According to r²SCAN with semicore states, an O atom (bonded to 2 Ga and 1 Zn at 1.84 to 2.04 Å) in low-density non-crystalline InGaZnO4 (mass density 5.24 g/cm³) (undefected host, quenched structure no. 4) (remark: such values missed their lab check; a learned potential made the glass) has a ¹⁷O quadrupolar coupling constant C_Q of 6.13 MHz.